Simulation summary

Cs2I3Br (Cm)
functional: PBEsol
remark: doubtful: the cell and its end members may not have kept one structure
excess enthalpy over a mechanical mixture of C2/m CsBr₂ and C2/m CsI₂: -16.25 meV per atom